1. Bi1 Pd1 Sb1 (P-1, no. 2): PET-OMat-S (machine-learned potential) (remark: without LO-TO splitting) highest Γ-point phonon frequency 161 cm^-1
2. BST50 (BaSrTi2O6) (P4mm, no. 99), neutral interstitial Li, 30-atom host supercell: optB88-vdW (remark: doubtful) total magnetic moment per cell 0.213 μB, maximum spin magnetic moment on a single atom 0.035 μB